First-principles data

[PBEsol] FeRh2Al8, (001) film, about 11 Å thick (on the ordered crystal's own axes) (remark: not the ground state; doubtful): DOS spin polarization near EF = 7.83 %
[r2SCAN] F6NaRe in Fm-3m, (001)-oriented surface, t_film = 8.4 Å: DOS spin polarization near EF = 100 %, max. atomic spin moment ms = 1.093 Bohr magnetons
[r2SCAN] GdInPt2, (10-10) slab, thickness of about 8 Å, with substitution of the outermost Gd by Y: DOS spin polarization near EF = 3.00 %, max. atomic spin moment ms = 6.807 Bohr magnetons
[HSE12s] Al4Co8Sc3Zr in Pm-3m (remark: doubtful): DOS spin polarization near EF = -25.13 %
[BEEF-vdW] Ir4CoAl5 in P4/mmm, (101) surface, 11.6 Å film (remark: doubtful: the cells may be in different spin or electronic states, so their differences needn't come from the stated change): DOS spin polarization near EF = 7.21 %, max. atomic spin moment ms = 0.215 Bohr magnetons
[r²SCAN+D3(BJ)-ATM] Rh5V3 in Amm2, neutral missing rhodium atom (site 2 of 3), supercell size: 32 atoms: DOS spin polarization near EF = 7.20 %, max. atomic spin moment ms = 1.389 Bohr magnetons
[r2SCAN] FeMn3P2 in Pm (remark: doubtful: the run may have ended in a false, metastable or unconverged electronic or spin state): DOS spin polarization near EF = -0.79 %
[r2SCAN] VNi3Se4 in P-43m, Cr substituting for V, 1 in 4: DOS spin polarization near EF = -34.85 %, net μ_spin per cell = 10.3 Bohr magnetons, max. atomic spin moment ms = 1.092 Bohr magnetons
[HISS] GaMnRh2 in Fm-3m, (110)-oriented surface, t_film = 6.3 Å (remark: doubtful): DOS spin polarization near EF = -30.55 %
[r²SCAN+rVV10] CoRu2Sc3 in C2/m, iron at the ruthenium position, on 1 of 8 sublattice sites: DOS spin polarization near EF = -28.35 %, max. atomic spin moment ms = 3.122 Bohr magnetons
[HSE06] CoFeTe4 in P2/m, ultrathin sheet, layer number N = 1 (remark: doubtful): DOS spin polarization near EF = 15.16 %
[HSE06] Ga2NiRh3 in P4/mmm, (110)-oriented surface, t_film = 8.4 Å (remark: doubtful): DOS spin polarization near EF = 0.14 %
[OFR2] Co3Si in P63/mmc, Pd substituting for Si, 1 in 6: DOS spin polarization near EF = -61.40 %, max. atomic spin moment ms = 1.394 Bohr magnetons
[vdW-DF-cx] Mn5NiS8 in I-4m2, zinc at the manganese position (4-fold site), on 1 of 10 sublattice sites (remark: doubtful: the average over energy may be far from the value at the Fermi level itself, and can even change the other way): DOS spin polarization near EF = -44.97 %
[PBEsol] FePt2Zn in P4/mmm, (110)-oriented surface, t_film = 7.8 Å (remark: doubtful): DOS spin polarization near EF = -56.25 %
[PBEsol] Fe2Yb in P63/mmc: DOS spin polarization near EF = -30.42 %, max. atomic spin moment ms = 1.486 Bohr magnetons
[LDA] S2Se2SnV in Pm, ultrathin sheet, 2 ML (remark: doubtful): DOS spin polarization near EF = 52.08 %
[r²SCAN+rVV10] Co2Cu3Al2 in R3m, (11-20) surface, 6.5 Å film (remark: doubtful): DOS spin polarization near EF = -30.00 %
[r²SCAN+D3(BJ)-ATM] Mg3Sc4Rh in P4/mmm (remark: doubtful): DOS spin polarization near EF = 17.72 %
[MGGAC] Np2Pd2In in P4/mbm, (100) surface, 7.5 Å film (remark: not the ground state): DOS spin polarization near EF = 3.81 %, max. atomic spin moment ms = 4.115 Bohr magnetons
[HISS] MnRhZr2 in P4/mmm, (110)-oriented surface, t_film = 6.8 Å: DOS spin polarization near EF = -26.20 %, max. atomic spin moment ms = 3.937 Bohr magnetons
[optB88-vdW] fcc Ir in Fm-3m, Co substituting for Ir, 12.5% Co: DOS spin polarization near EF = 5.96 %
[PBEsol] Fe2Ge2Yb in I4/mmm, (100)-oriented surface, t_film = 5.8 Å: DOS spin polarization near EF = -23.44 %, max. atomic spin moment ms = 1.814 Bohr magnetons
[r2SCAN] Eu2O2S in P-3m1, (11-20)-oriented surface, t_film = 3.8 Å: DOS spin polarization near EF = 100 %, max. atomic spin moment ms = 6.013 Bohr magnetons
[r2SCAN] FeIrSi2Y in I-4m2, (100)-oriented surface, t_film = 6.0 Å (remark: doubtful): DOS spin polarization near EF = 1.09 %
[r²SCAN+rVV10] AuNiPt4 in P4/mmm (remark: doubtful): DOS spin polarization near EF = -24.44 %
[PBEsol] cubic BaNbO3, gadolinium at the barium position, on 1 of 8 sublattice sites (remark: doubtful): DOS spin polarization near EF = -30.95 %, net μ_spin per cell = 6.099 Bohr magnetons
[HSE06] CoRh, (110) slab, roughly 9 Å in thickness, a {100} face of the cubic parent, outermost cobalt substituted with nickel: DOS spin polarization near EF = -43.41 %, max. atomic spin moment ms = 2.333 Bohr magnetons
[HSE06] CuFe4Hf5 in P4/mmm, (110)-oriented surface, t_film = 8.7 Å (remark: doubtful): DOS spin polarization near EF = -6.81 %
[r2SCAN] Br6LiRb2V in P-3m1: DOS spin polarization near EF = 99.99 %, max. atomic spin moment ms = 1.955 Bohr magnetons
[AM05] Al5Cu2, (101) slab, thickness of about 8 Å, with substitution of the outermost Cu by Co: DOS spin polarization near EF = -31.23 %
[HSEsol] Al12Cr, (001) slab, thickness of about 8 Å, with substitution of the outermost Al by Zn (remark: doubtful): DOS spin polarization near EF = 6.28 %